DFT results

B3LYP-D4/C-PCM with no outer waters gives aqueous [Ta(HPO4)(OH)3(H2O)2] (distorted octahedral, singlet, ligand bound by 1 phosphoryl O, protonated at phosphoryl O; ligand, in any protonation state: phosphate) a maximum harmonic vibrational wavenumber of 3821 1/cm.
B3LYP-D4/C-PCM with no outer waters gives aqueous-phase [Co(C6H4NO2)(H2O)4]+ (octahedral, quartet, ligand bound by 1 carboxyl O and 1 ring N; ligand, in any protonation state: picolinate) a maximum harmonic vibrational wavenumber of 3832 1/cm.
B3LYP-D4/C-PCM with no outer waters predicts that aqueous [RuOF4(H2O)] (octahedral, triplet) has a maximum harmonic vibrational wavenumber of 3786 1/cm.
B3LYP-D4/C-PCM with no outer waters predicts that Co(C6H5O7)(H2O)3⁻ (aq) (octahedral, quartet, ligand bound by 1 alcohol OH and 2 carboxyl O, protonated at coordinated alcohol O; ligand, in any protonation state: citrate) has a maximum harmonic vibrational wavenumber of 3829 1/cm.
B3LYP-D4/C-PCM with no outer waters predicts that aqueous [Bi(C6H5N3)(H2O)8]³⁺ (tricapped trigonal prismatic, singlet, ligand bound by 1 ring N, protonated at ring N; ligand, in any protonation state: benzotriazole) has a maximum harmonic vibrational wavenumber of 3828 1/cm.
B3LYP-D4/C-PCM with no outer waters gives [Hf(C2H4NO2)(OH)3(H2O)2](aq) (distorted pentagonal bipyramidal, singlet, ligand bound by 1 O on N and 1 carbonyl O, protonated at amide N; ligand, in any protonation state: acetohydroxamate) a maximum harmonic vibrational wavenumber of 3834 1/cm.
B3LYP-D4/C-PCM with no outer waters gives aqueous-phase [Zn(C7H5O2)(H2O)5]+ (octahedral, singlet, ligand bound by 1 carboxyl O; ligand, in any protonation state: benzoate) a maximum harmonic vibrational wavenumber of 3829 1/cm.
B3LYP-D4/C-PCM with no outer waters predicts that C7H5NO4(aq) (singlet, protonated at carboxyl O ×2; ligand, in any protonation state: dipicolinate) has a maximum harmonic vibrational wavenumber of 3701 1/cm.
B3LYP-D4/C-PCM with no outer waters predicts that SbCl2(OH)4⁻ (aq) (octahedral, S = 0) has a maximum harmonic vibrational wavenumber of 3775 1/cm.
B3LYP-D4/C-PCM with no outer waters gives [CrF4(OH)(H2O)]2− in water (octahedral structure, 2S + 1 = 4) a maximum harmonic vibrational wavenumber of 3822 1/cm.
B3LYP-D4/C-PCM with no outer waters predicts that TeO(C2O4)(OH)3⁻ (aq) (distorted octahedral, singlet, ligand bound by 2 carboxyl O; ligand, in any protonation state: oxalate) has a maximum harmonic vibrational wavenumber of 3720 1/cm.
B3LYP-D4/C-PCM with no outer waters gives [Sn(NH2OH)(OH)4(H2O)](aq) (distorted octahedral, singlet, ligand bound by 1 amine N, protonated at O on N; ligand, in any protonation state: hydroxylamine) a maximum harmonic vibrational wavenumber of 3809 1/cm.
B3LYP-D4/C-PCM with no outer waters predicts that aqueous [Zn(C6H4O2)(H2O)4] (octahedral, singlet, ligand bound by 2 phenolic O; ligand, in any protonation state: catecholate) has a maximum harmonic vibrational wavenumber of 3832 1/cm.
B3LYP-D4/C-PCM with no outer waters predicts that the [Ru(C3H4N2)(H2O)5]³⁺ complex in water (octahedral, doublet, ligand bound by 1 ring N, protonated at ring N; ligand, in any protonation state: imidazole) has a maximum harmonic vibrational wavenumber of 3789 1/cm.
B3LYP-D4/C-PCM with no outer waters predicts that HNCS(aq) (singlet, protonated at N; ligand, in any protonation state: thiocyanate) has a maximum harmonic vibrational wavenumber of 3623 1/cm.
B3LYP-D4/C-PCM with no outer waters gives [Zr(C5H7O2)(OH)(H2O)4]²⁺(aq) (pentagonal bipyramidal, singlet, ligand bound by 2 carbonyl O; ligand, in any protonation state: acetylacetonate) a maximum harmonic vibrational wavenumber of 3862 1/cm.
B3LYP-D4/C-PCM with no outer waters predicts that [Cu(HS)(H2O)](aq) (linear, singlet; ligand, in any protonation state: sulfide) has a maximum harmonic vibrational wavenumber of 3805 1/cm.
B3LYP-D4/C-PCM with no outer waters predicts that aqueous [Ge(C2O4)(OH)4]²⁻ (octahedral, singlet, ligand bound by 2 carboxyl O; ligand, in any protonation state: oxalate) has a maximum harmonic vibrational wavenumber of 3808 1/cm.
B3LYP-D4/C-PCM with no outer waters gives [Sr(NH2OH)(H2O)7]²⁺(aq) (dodecahedral, singlet, ligand bound by 1 amine N, protonated at O on N; ligand, in any protonation state: hydroxylamine) a maximum harmonic vibrational wavenumber of 3850 1/cm.
B3LYP-D4/C-PCM with no outer waters gives [SnCl(OH)(H2O)2](aq) (seesaw geometry, singlet state) a maximum harmonic vibrational wavenumber of 3822 1/cm.
B3LYP-D4/C-PCM with no outer waters gives [Bi(H2PO4)(H2O)7]²⁺(aq) (square antiprismatic, singlet, ligand bound by 1 phosphoryl O, protonated at phosphoryl O ×2; ligand, in any protonation state: phosphate) a maximum harmonic vibrational wavenumber of 3827 1/cm.
B3LYP-D4/C-PCM with no outer waters predicts that aqueous-phase [Ag(NH3)4]+ (tetrahedral coordination, spin singlet) has a maximum harmonic vibrational wavenumber of 3583 1/cm.
B3LYP-D4/C-PCM with no outer waters predicts that aqueous-phase [Ru(C2H4NO2)(H2O)4]+ (octahedral, singlet, ligand bound by 1 amine N and 1 carboxyl O; ligand, in any protonation state: glycinate) has a maximum harmonic vibrational wavenumber of 3814 1/cm.
B3LYP-D4/C-PCM with no outer waters predicts that [Ag(CN)4]³⁻(aq) (tetrahedral, singlet, ligand bound by 4 C; ligand, in any protonation state: cyanide) has a maximum harmonic vibrational wavenumber of 2191 1/cm.
B3LYP-D4/C-PCM with no outer waters gives [Cr(C6H5N3)(OH)(H2O)4]²⁺(aq) (octahedral, quartet, ligand bound by 1 ring N, protonated at ring N; ligand, in any protonation state: benzotriazole) a maximum harmonic vibrational wavenumber of 3802 1/cm.
B3LYP-D4/C-PCM with no outer waters predicts that [Ni(C7H3NO4)(H2O)3](aq) (octahedral, triplet, ligand bound by 2 carboxyl O and 1 ring N; ligand, in any protonation state: dipicolinate) has a maximum harmonic vibrational wavenumber of 3827 1/cm.
B3LYP-D4/C-PCM with no outer waters gives [HfF3(OH)3]2− in water (octahedral, S = 0) a maximum harmonic vibrational wavenumber of 3839 1/cm.
B3LYP-D4/C-PCM with no outer waters predicts that [NbO(C2O4)(OH)(H2O)2](aq) (distorted octahedral, singlet, ligand bound by 2 carboxyl O; ligand, in any protonation state: oxalate) has a maximum harmonic vibrational wavenumber of 3830 1/cm.
B3LYP-D4/C-PCM with no outer waters predicts that [Ru(CH3N5)(OH)(H2O)4]²⁺(aq) (octahedral, doublet, ligand bound by 1 ring N, protonated at ring N; ligand, in any protonation state: 5-aminotetrazolate) has a maximum harmonic vibrational wavenumber of 3804 1/cm.
B3LYP-D4/C-PCM with no outer waters predicts that the [HfF(H2O)7]³⁺ complex in water (snub disphenoid, spin singlet) has a maximum harmonic vibrational wavenumber of 3821 1/cm.
B3LYP-D4/C-PCM with no outer waters gives [Sn(HO2)(OH)3(H2O)2](aq) (octahedral, singlet, ligand bound by 1 O, protonated at O; ligand, in any protonation state: peroxide) a maximum harmonic vibrational wavenumber of 3801 1/cm.
B3LYP-D4/C-PCM with no outer waters gives [Ta(SO4)(OH)3(H2O)2](aq) (distorted octahedral, singlet, ligand bound by 1 sulfuryl O; ligand, in any protonation state: sulfate) a maximum harmonic vibrational wavenumber of 3810 1/cm.